Computed values

HSE06+D3 predicts that C2N2Te [#64] has a calculated minimum direct band gap of 4.285 eV and a median photon energy of the optical transitions of 8.682 eV.